First-principles data

Q: What does optB88-vdW//rev-vdW-DF2 give for CCCCC* → CCCC* + C* on the Si-terminated (011) surface of MnP-type RhSi (b < a < c) (remark: not checked against measurements)?
A: The ΔEr (each adsorbed species calculated separately) is 0.79 eV.

Q: What does RPBE on r2SCAN+rVV10 geometries give for one Zr atom on free-standing pristine monolayer h-BN (remark: not checked against measurements; assumes that the spin changes freely)?
A: The permeation barrier across the sheet, referenced to the landing site is 4.70 eV.

Task: estimate the optB88-vdW//rev-vdW-DF2 result for the H-transfer step from adsorbed CHCHCHCHC to the Ru(101̄1) surface, CHCHCHCHC* → CCHCHCHC* + H* (remark: the same calculation in rev-vdW-DF2 missed its lab check).
Answer: transition-state energy relative to the adsorbed reactant 0.38 eV

Q: What does ωB97M-V//ωB97X-D3(BJ) give for the gas-phase dissociative electron attachment e⁻ + CH2Cl2 → CH2Cl⁻ + Cl (remark: not checked against measurements)?
A: The 0 K thermochemical limit for the reaction is 2.70 eV.

Q: What does CCSD(T)//ωB97X-D3(BJ) give for the gas-phase dissociative ionization e⁻ + SnH2(iPr) → SnH2 + iPr⁺ + 2 e⁻ (remark: not checked against measurements)?
A: The 0 K thermochemical limit for the reaction is 8.85 eV.

Q: What does r2SCAN+rVV10 give for a Cl atom (in Cl3Zr; bonded to Zr, and to Hf of the surface; one of 2 alike) of reacted ZrCl4 (split into Cl3Zr (on Hf and O) and Cl (on Hf)) on hydroxyl-covered monoclinic HfO₂(1̄11) with OH densities of 2.3 nm⁻² (terminal) and 2.3 nm⁻² (bridging) (at a coverage of 0.76/nm²) (remark: other products may be lower)?
A: The r(Cl-Zr) is 2.47 Å, the adsorbate–surface Cl–Hf bond length is 2.79 Å and the height above the topmost non-hydrogen atom of the adsorbate-free surface is 0.9 Å.

Q: What does ωB97M-V//r2SCAN+rVV10 give for HCHO adsorbed on OH-terminated amorphous SiO₂ (4.1 OH nm⁻²) (coverage 0.69 × 10¹⁴ cm⁻², molecular state) (remark: the same calculation in r2SCAN+rVV10 missed its lab check; one small patch, and a learned potential made the glass; the surface is metastable, as it has a lower form; at best metastable, as a reacted form is lower in r2SCAN+rVV10)?
A: The ΔE_ads (negative means binding) is -0.71 eV.

Task: estimate the r2SCAN-D4//ωB97X-D3(BJ) result for the product complex of the gas-phase reaction MoOF4 + SiCl(OSiH3)3 → MoOClF3 + SiF(OSiH3)3 (singlet; second reactant: a molecular model of a chloride; surface modeled: silica) (remark: not checked against measurements).
Answer: enthalpy relative to the separated reactants at 298 K -80.0 kJ/mol

Q: What does r²SCAN give for Cu on Si's site in diamond cubic Si in Fd-3m (charge -1) (remark: such values missed their lab check; the ground state's spin is unsure; one k-point can split like atoms by about 0.3 eV; the frozen core may make Si's shifts 10 to 20% too large)?
A: The initial-state Si 2p core-level binding energy shift relative to pristine bulk for an atom 2.3 Å from the defect center (3rd highest value among 3 inequivalent site types at that distance) is -0.85 eV, the initial-state Si 2p core-level binding-energy shift relative to the perfect crystal, averaged over 2 atoms 2.3 Å from the defect center (2nd highest value among 3 site types at that distance) is -0.63 eV, the initial-state Si 2p BE shift vs. pristine bulk (one atom at 2.3 Å from the defect center, highest-valued of 3 distinct environments there) is -0.32 eV, the initial-state Si 2p core-level binding-energy shift relative to the perfect crystal, averaged over 2 atoms 3.7 Å from the defect center is -0.24 eV, the mean Si 2p BE shift vs. defect-free bulk in the initial-state approximation (4 atoms 3.8 Å from the defect centre, lower-valued of 2 groups at this distance) is -0.36 eV and the silicon 2p initial-state chemical shift in binding energy, referenced to the perfect lattice and averaged over the 2 atoms in the higher-valued of 2 distinct sets lying 3.8 Å from the centre of the defect is -0.23 eV.

Q: What does r2SCAN-D4/SMD//B3LYP-D4 give for the aqueous cleavage of the Si-Si bond of Si(OH)2-Si on an edge of a ten-atom cage cut from silicon and capped with H, as on a (100) face (a cluster model of silicon) by F⁻ (3 further explicit waters, etchant at 1 mol/L, associative path) (remark: this method missed its lab check)?
A: The Gibbs free energy of the reactant complex relative to the separated reactants at 25 °C is 3.9 kJ/mol, the Gibbs free energy of the first transition state (Si-F bond formation) relative to the separated reactants at 25 °C is 31.8 kJ/mol, the Gibbs energy change from the separated reactants to the first intermediate (adduct) at 25 °C is 20.2 kJ/mol, the ΔG_TS2 (Si-Si breaking, T = 25 °C, relative to the free reactants) is 25.5 kJ/mol, the ΔG(separated reactants → Int2) at 25 °C, with the bond cleaved and a new substituent on the central atom is 0.9 kJ/mol and the Gibbs free energy of TS3 (H transfer) relative to the separated reactants at 25 °C is 2.6 kJ/mol.

Q: What does harmonic transition-state theory on RPBE//rev-vdW-DF2 give for the reaction H2O* → OH* + H* on Si-terminated tetragonal MoSi2(112) precovered with 14.5 O per nm² (1.24 nm² cell) (remark: the layer has a lower arrangement that the search missed; the barrier may be too high, as the path starts above the reactants' lowest state; the surface itself rearranges; the layer rearranges into a higher form than its reference, and a lower one may exist; may include a further rebuilding of the surface; any barrier to entering the layer is left out)?
A: The log10 of the reactive sticking coefficient at 300 °C, neglecting site blocking by the layer is -9.3.

Task: estimate the RPBE//rev-vdW-DF2 result for the reaction Cu(acac)2* → Cu(acac)* + acac* on Al-terminated θ-CuAl2(001) precovered with 3.8 CH3 per nm² (1.83 nm² cell, acac: acetylacetonate) (remark: the barrier may be far too high, as the path may not begin at the reactant's lowest pose; the surface itself rearranges; the layer rearranges into a higher form than its reference, and a lower one may exist; the search may have missed a lower arrangement of the layer; an earlier saddle may be higher; the clean surface's value is doubtful; it binds differently on the clean surface).
Answer: transition-state destabilisation relative to the clean surface, both energies referenced to the gas (positive = less stable) 1.27 eV

Task: estimate the r2SCAN ΔSCF result for an O atom (bonded to 1 Zr at 1.90 Å and 1 W at 1.91 Å with an angle of 142°; 1.7 Å into the orthorhombic Hf0.5Zr0.5O2 from the electrode's outer plane that the polarization points away from) in a stack of orthorhombic Hf0.5Zr0.5O2 between W(001) electrodes (remark: atoms' shifts narrowly missed their lab check; one small model of the interface; the shift's zero is unsure by a few tenths of an eV).
Answer: O 1s binding energy shift with respect to the average peak position in orthorhombic Hf₀.₅Zr₀.₅O₂ at 3–5.5 Å from the metal -0.30 eV

Task: estimate the HSE06 result for a substitutional Au impurity in cubic C in Fd3̄m (most stable configuration of each charge state).
Answer: change in defect formation energy at -1.5% volumetric strain under hydrostatic deformation, charge state 0 682 meV, change in defect formation energy at +1.5% volumetric strain under hydrostatic deformation, charge state 0 -664 meV, formation energy relative to the unstrained crystal at -2% biaxial strain in the (001) plane, most stable orientation, defect charge 0 1609 meV, formation energy relative to the unstrained crystal at +2% biaxial strain in the (001) plane, most stable orientation, defect charge 0 -1548 meV, strain-induced shift in formation energy for the lowest-energy defect orientation, uniaxial stress along [110], -1% strain, q = 0 392 meV and strain-induced shift in formation energy for the lowest-energy defect orientation, uniaxial stress along [110], +1% strain, q = 0 -389 meV

Q: What does PBEsol give for a F interstitial in alpha-quartz GeO₂ in P3₁21 (at the global minimum of its migration energy profile) (remark: a rival form or path lies close; not checked against measurements)?
A: The min eig(Pij), elastic dipole tensor, q = -1, EF − E_VBM = 0 (positive for expansion) is 0.4 eV, the elastic dipole tensor, middle principal component, q = -1, EF at VBM, positive if the defect expands the lattice is 4.0 eV and the maximum principal elastic dipole, charge -1, EF − E_VBM = 0 (positive for expansion) is 4.7 eV.

Task: estimate the PBEsol result for titanium-doped ZrO₂ in the polar Pca2_1 phase, Ti on 6.25% of cation sites (+1% biaxially strained (001) film, disorder represented by a single Zr₃₀Ti₂O₆₄ SQS, concerted polarization flip, polar and spacer layers exchanging roles) (remark: the same calculation in r2SCAN+rVV10 missed its lab check; real films switch at far lower fields).
Answer: intrinsic coercive field from the maximum slope of the switching path, forward 25.3 MV/cm and Ec,int from the path's maximum slope, backward direction 21.3 MV/cm

Task: estimate the ωB97M-V//ωB97X-D3(BJ) result for the gas-phase dissociation Y(OH)3 → Y(OH)2 + OH (remark: not checked against measurements).
Answer: 0 K bond dissociation energy 5.35 eV

Q: What does PBE0-D3(BJ) on r2SCAN+rVV10 geometries give for the reaction La-O + H2O → La-OH + H-O of one molecule with one La-O bond in amorphous La2Si2O7 (at one 2.16 Å bond picked for a low transition state, with the attacked La bonded to 6 O, and the leaving O to 3 La at angles of 127° and 138° to the bond) (remark: barely checked against measurements; a learned potential made the glass; probably about 0.2 eV too low, to judge by coupled cluster on molecules; the search is unsure in glasses with a metal; the attacked bond doesn't fully break; a higher saddle may lie on the way)?
A: The transition state energy ETS (referenced to the free gas and pristine glass) is -0.61 eV.

Task: estimate the HSE06 on r2SCAN geometries result for an O atom (bonded to 2 In and 1 Zn at 1.95 to 2.14 Å) in amorphous 5:1:6 indium-gallium-zinc oxide (quenched, defect-free, sample ID 2) (remark: such values missed their lab check; a learned potential made the glass).
Answer: ¹⁷O QCC (C_Q) 5.03 MHz

Q: What does CCSD(T)//ωB97X-D3(BJ) give for H-atom loss on electron ionization of gaseous ZrH₂ (products: ZrH⁺ + H + 2 e⁻) (remark: not checked against measurements)?
A: The 0 K thermochemical limit for the reaction is 9.63 eV.

Q: What does ωB97X-D3(BJ) give for gaseous Mo(CH2CHCH2)(NH2NH)(CO)2?
A: The dipole moment is 5.63 D.

Task: estimate the r2SCAN+rVV10 result for a shorted capacitor of wurtzite GaN (0001) between Ru(0001) electrodes (8 cation planes thick, hcp Ru strained to fit the film, abrupt single-domain model, planes counted from the interface that the polarization points away from) (remark: not checked against measurements).
Answer: DOS at the Fermi level in cation layer 7 0.016 per eV per cation and DOS at the Fermi level in cation layer 8 0.054 per eV per cation

Q: What does r2SCAN-D4//ωB97X-D3(BJ) give for the homogeneous gas reaction in which Pt(PF₃)₃ oxidatively adds HCl to afford PtHCl(PF₃)₃ (remark: the same calculation in ωB97M-V missed its lab check on activation energies)?
A: The H(TS) − H(separated reactants) at 298 K on the singlet (S = 0) surface is 29.9 kJ/mol.

Task: estimate the a collision-limit estimate on r2SCAN-D4//PBE0-D3(BJ) result for the gas-phase reaction Sn(NMe2) → Sn + NMe2 (remark: not checked against measurements; spin-orbit coupling is treated only roughly).
Answer: log10 of the upper limit to the high-pressure-limit rate constant (s⁻¹) at 200 °C -8.6, log10 of the upper limit to the high-pressure-limit rate constant (s⁻¹) at 300 °C -4.3 and log10 of the upper limit to the high-pressure-limit rate constant (s⁻¹) at 400 °C -1.3